Task: estimate the r2SCAN+rVV10 result for O adatom on a freestanding 1T-phase PtSe₂ monolayer (remark: not checked against measurements).
Answer: binding energy of the free neutral atom to the sheet (positive if bound) 3.40 eV

Q: What does HSE06 ΔSCF on HSE06+D3(BJ) geometries give for an Al atom (bonded to 1 F at 1.66 Å and 3 O at 1.74 to 1.81 Å; bonded to the added F; 1.9 Å into the amorphous Al2O3 from the interface) at an O dangling bond (backed by one Al) with F in place of the O (charge 0; 0.8 Å into the amorphous Al2O3 from the interface) in a stack of a-Al₂O₃/ML-MoS₂ (remark: atoms' shifts narrowly missed their lab check; one small model of the interface; the frozen core made Al's shifts 12% off in test molecules)?
A: The XPS binding-energy shift of Al 2p from the same atom's defect-free value is 0.25 eV.

Task: estimate the DFT-r2SCAN result for rhombohedral InGaZnO₄ (R3m) with Sn substituting for 11.1% of the Zn (1.4×10²¹ dopants per cm³) (layered Ga/Zn ordering, periodically repeated neutral impurities, r2SCAN lattice of the pure host crystal, spin-orbit coupling not included) (remark: not checked against measurements).
Answer: calculated EC − EV of the undoped host 1.749 eV

Q: What does r2SCAN+rVV10 give for tetraisopropoxohafnium adsorbed on amorphous MoO3 with 4.1 OH per nm² (a model of molybdenum's native oxide) (1.46 nm² cell) (remark: includes a rearrangement of the surface; one patch of a glass that a learned potential made)?
A: The minimum O(molecule)–Mo(surface) distance is 2.02 angstrom, the minimum Hf(molecule)–O(surface) distance is 2.21 angstrom, the maximum Hf-O bond elongation upon adsorption is 19 % and the adsorbate net charge from Bader analysis is 0.27 e.

Q: What does PBEsol ΔSCF on r2SCAN+rVV10 geometries give for a surface Hf atom (bonded to 6 O, and to N of the adsorbate; 1.5 Å below the adsorbate-free surface's top heavy atom; one of 2 alike) beside intact adsorbed SiH2(NHtBu)2 on hydroxylated monoclinic HfO2(-111), with 2.3 terminal OH and 2.3 bridging OH per nm² (coverage 0.76 per nm²) (remark: its lab check passed, but had no case like this; less sure for a transition metal in a compound)?
A: The Hf 4f7/2 BE shift from the substrate signal is -0.05 eV.

Task: estimate the ωB97X-D3(BJ) result for an intermediate of the gas-phase ligand exchange TiI4 + Al(CH3)3 → Ti(CH3)I3 + Al(CH3)2I (singlet, with both the old and the new bonds).
Answer: ΔS with respect to the free reactants at 298 K and 1 bar -186.6 J/(mol K), Ti–Al bond length (additional bond between the reactants) 2.67 angstrom, bond order (Mayer) of the additional Ti···Al bonding interaction between the reactants 0.25, Ti–C bond length (additional bond between the reactants) 2.49 angstrom, bond order (Mayer) of the additional Ti···C bonding interaction between the reactants 0.45 and sum of Hirshfeld atomic charges Σq over the fragment from reactant 1 -0.07 e

Task: estimate the ωB97M-V//ωB97X-D3(BJ) result for the gas-phase dissociation RuMeF3⁺ (rearranged) → RuMeF2 + F⁺ (remark: not checked against measurements; a ground state's spin is unsure; spin-contaminated; lacks the spin-orbit correction).
Answer: fragmentation energy at 0 K 10.95 eV

Q: What does RPBE//rev-vdW-DF2 give for the reaction CoCl2* + Si* → CoCl* + SiCl* on Co/Si-terminated CoSi(100) (remark: the saddle is only one stage's, and another may be higher; the barrier may be too low, as DFT didn't follow the whole path; DFT didn't follow the whole path; the top lies below the separated reactants or products)?
A: The ΔE‡ from the separately adsorbed reactants is -0.08 eV.

Q: What does ωB97X-D3(BJ) give for the transition state of the gas-phase oxidative addition Pt(acac)2 + HCl → PtH(acac)2Cl (singlet path; acac: acetylacetonate)?
A: The imaginary frequency magnitude is 68 1/cm and the sum of Hirshfeld atomic charges Σq over the fragment from reactant 1 is 0.72 e.

Task: estimate the rev-vdW-DF2 result for the reaction Ta(N(CH3)2)3N* → Ta(N(CH3)2)2N* + N(CH3)2* on N-terminated ε-TaN(10-11) (remark: this method puts whole depositions too far uphill).
Answer: reaction energy E_rxn, non-interacting separate adsorbates -1.04 eV

Task: estimate the DFT-PBEsol result for diffusion of Ti-site Ta via Ti vacancies in delta-titanium nitride (path: the lowest for long-range travel) (remark: not checked against measurements).
Answer: E_mig 5.04 eV, activation volume for migration (positive when the barrier increases with pressure) 6.3 Å^3, biaxial strain sensitivity of the activation energy for migration, (001) plane, tension positive, signed minimum over orientations -379 meV/%, biaxial strain sensitivity of the activation energy for migration, (001) plane, tension positive, signed maximum over orientations -93 meV/%, min. dE_m/dε over orientations (uniaxial stress ∥ [100], tensile ε > 0) -158 meV/% and largest (most positive) strain coefficient of the migration energy among orientations, under uniaxial tension along [100] 80 meV/%

Task: estimate the PBEsol ΔSCF on r2SCAN+rVV10 geometries result for an F atom (in C4F5; bonded to C; one of 5 alike) of reacted hexafluorobutadiene (split into C4F5 (on Co and Si) and F (on Si)) on pristine CoSi₂(111) terminated by a complete Si–Co–Si triple layer (coverage 0.91 × 10¹⁴ cm⁻²) (remark: not checked against measurements; other products may be lower).
Answer: F 1s CLS w.r.t. C-bound F in C₄F₆(g) (heavy-neighbour distance 1.31 Å, adsorbate-free surface WF added) -4.14 eV

Task: estimate the r2SCAN+rVV10 result for wurtzite-structure Zn₀.₆₇Mg₀.₃₃O with 4.17% of its cation sites occupied by Ca (zero pressure, one Zn₃₀Mg₁₆Ca₂O₄₈ SQS).
Answer: crystallographic density 4.651 g/cm3, effective polar phonon wavenumber perpendicular to c 441 1/cm and ω_eff,∥ of the polar phonons (∥ c) 398 1/cm

Task: estimate the r2SCAN-D4/SMD//B3LYP-D4 result for the aqueous cleavage of the B-O bond of [B(OH)F2-OSiH3]⁻ (a cluster model of borosilicate glass) by H3PO4 (3 further explicit waters, etchant at 1 mol/L, an alternative to the lowest path found, direct path with no adduct) (remark: this method missed its lab check).
Answer: Gibbs free energy barrier at 25 °C (largest rise from the reactants or any preceding minimum) 76.2 kJ/mol

Task: estimate the DFT-HSE06 result for a silicon–oxygen divacancy (V_Si–V_O) in sinoite (disilicon dinitride oxide) (charge -1, spin 1/2, about C1 symmetry, nucleus: N with 2 Si at 1.63 Å, 2.98 Å from the atom with the most spin).
Answer: p-projected spin magnetization within the atom's PAW sphere 0.043 electrons

Q: What does ωB97M-V//ωB97X-D3(BJ) give for the gas-phase dissociation CuCp(C2H4)⁺ → CuCp + C2H4⁺ (remark: not checked against measurements)?
A: The fragmentation energy at 0 K is 4.54 eV.

Task: estimate the ωB97X-D3(BJ) result for the saddle point for the gas-phase SiBr₄ + AlH₃ → SiHBr₃ + AlH₂Br ligand-exchange reaction (step 1 of 2 on the singlet surface).
Answer: interatomic distance R(Si-Br) for the bond cleaved during the reaction 2.27 angstrom, Si-Br MBO (bond broken on reaction) 0.98, interatomic distance R(Al-H) for the bond cleaved during the reaction 1.61 angstrom, Al-H MBO (bond broken on reaction) 0.70, silicon–hydrogen distance for the bond that the reaction forms 2.12 angstrom and Mayer bond order (MBO) of the Si–H bond created during the reaction 0.23

Task: estimate the DFT-PBEsol result for cleavage through a sheet of interstitial C in the (0001) plane of cobalt (P6₃/mmc, no. 194) (C coverage 4.78 atoms nm⁻² or 1 per 4 primitive 1×1 cells, no net cell charge, cleavage through a 1.98 Å interlayer gap, C on the relaxed free surface after separation).
Answer: C Bader charge -0.56 e, nearest C–Co separation 1.759 angstrom, z(C) − z(topmost host atom) 0.96 angstrom and atomic magnetic moment of carbon 0.12 μB

Task: estimate the CCSD(T)//ωB97X-D3(BJ) result for the gas-phase dissociation PO2F → POF + O (remark: not checked against measurements).
Answer: bond strength (BDE, 0 K) 4.66 eV

Q: What does r2SCAN+rVV10 give for a Pca2_1 Hf₀.₅Zr₀.₅O₂(001) ferroelectric capacitor with RuAl(110) top and bottom electrodes in short circuit (single-domain ordered-alloy film of 4 cation layers, abrupt interfaces, CsCl-type RuAl coherently strained to the film, cubic fluorite as the polarization reference) (remark: not checked against measurements)?
A: The minimum in-plane principal strain applied to the electrode to match the film (positive for tension) is 1.6 % and the first principal strain ε1 of the electrode lattice-matched to the film (tension positive) is 3.4 %.

Task: estimate the r2SCAN-D4//ωB97X-D3(BJ) result for gaseous ReO2H (name: hydridodioxorhenium) (remark: not checked against measurements; the double hybrid and the other functionals disagree; a ground state's spin is unsure).
Answer: ionisation energy (vertical) 10.26 eV

Q: What does binary-encounter-Bethe (BEB) theory on Hartree-Fock orbitals with an ωB97M-V threshold give for gaseous HNEtMe (name: ethylmethylamine) (remark: not checked against measurements)?
A: The ionization rate constant Kiz for Maxwellian electrons at Te = 2 eV is 2.7e-16 m³/s, the ionization rate constant Kiz for Maxwellian electrons at Te = 3 eV is 2e-15 m³/s, the ionization rate constant Kiz for Maxwellian electrons at Te = 5 eV is 1.3e-14 m³/s and the ionization rate constant Kiz for Maxwellian electrons at Te = 10 eV is 7e-14 m³/s.

Q: What does RPBE on r2SCAN+rVV10 geometries give for single K atom on suspended monolayer h-BN with a six-atom nanopore (one ring missing), 6 rim atoms each saturated by one H (remark: not checked against measurements)?
A: The penetration barrier through the sheet from the landing site is 1.65 eV.

Q: What does r2SCAN+rVV10 give for single Sn atom on freestanding 1H-MoSe₂ monolayer with two adjacent Se column vacancies (four Se atoms missing) (at the transition state for crossing the sheet)?
A: The atom–sheet distance, measured from the sheet's mid-plane is 1.64 angstrom, the net Bader charge of Sn is 0.22 e, the Hirshfeld-partitioned spin magnetization on Sn is 0.00 μB, the total spin moment of the cell is 0 μB, the minimum Sn–Mo separation is 2.65 angstrom and the energy required to deform the sheet is 2.12 eV.

Task: estimate the ωB97X-D3(BJ) result for gaseous NbBr5⁻ (doublet, anion of: niobium pentabromide).
Answer: zero point energy (ZPE) 0.108 eV and maximum harmonic wavenumber ν̃_max 310 1/cm

Q: What does HISS give for the self-trapped-hole peroxide state (q = +2) in amorphous Ga₂O₃ (on atoms within a few angstroms of one oxygen site at the valence band top, originally bonded to gallium atoms at 1.87, 1.98 and 2.07 Å) (remark: a learned potential made the glass; not checked against measurements, and a related check on crystals missed; a single hole may be bound too weakly; one site in one model)?
A: The effective correlation energy U is -0.45 eV.

Q: What does DFT-PBEsol give for S substituting for Ti at the coincidence interface of C54 TiSi2(001) with Ta-terminated WC-type TaN(0001) (one solute atom per 1.38 nm², matched at 7:19 surface cells, rotated by 4.2°, TaN strained by -1.2% and -1.8%, with a the shortest axis and c the longest) (remark: the same calculation in r2SCAN missed its lab check; an idealized interface, with no sites tried inside the TaN; the conductor would break within itself first)?
A: The ΔW_sep per solute atom (Rice-Wang), solute on the TiSi₂ fracture surface, negative for embrittlement is -2.18 eV.

Q: What does optB88-vdW//rev-vdW-DF2 give for the reaction Al(Me-amd)(C2H5)2* → Al(Me-amd)(C2H5)* + C2H5* on Al-terminated RuAl(100) (Me-amd: N,N'-dimethylacetamidinate) (remark: this method puts whole depositions too far uphill)?
A: The reaction energy E_rxn, non-interacting separate adsorbates is -0.15 eV.

Q: What does r2SCAN + Boltzmann transport with a constant relaxation time give for Ta₄AlC₃ (P6₃/mmc, no. 194) (r2SCAN-relaxed structure) (remark: this method missed its lab check on Hall coefficients for a constant mean free path)?
A: The low-field ordinary Hall constant at 295 K for a field applied along the a direction (positive if hole-like) is -8.36 ×10⁻¹⁰ m³/C, the weak-field ordinary Hall constant at 295 K for a c-axis field (positive if hole-like) is -1.77 ×10⁻¹⁰ m³/C and the direction-averaged ordinary low-field Hall coefficient RH at 295 K (negative for electrons) is -6.17 ×10⁻¹⁰ m³/C.

Task: estimate the rev-vdW-DF2 on r2SCAN+rVV10 geometries result for Zn adatom on free-standing graphene with a divacancy (remark: not checked against measurements).
Answer: cross-layer diffusion barrier from the global-minimum site 2.76 eV

Task: estimate the DD-RSH-CAM result for a W substitutional on In (W_In) in hexagonal indium nitride (remark: a further charge may be stable; this method missed its lab check).
Answer: highest stable defect charge state 3 e and lowest stable charge state 0.00 e

Q: What does harmonic transition-state theory on RPBE//rev-vdW-DF2 give for *SiI₃ → *SiI₂ + *I on the Ni/Si-terminated NiSi(111) facet (remark: the surface itself rearranges; a bond is so stretched that an adsorbate may be little more than its pieces)?
A: The log10 of the reverse reaction rate per site in s⁻¹ at unit coverages and 300 °C is 4.8.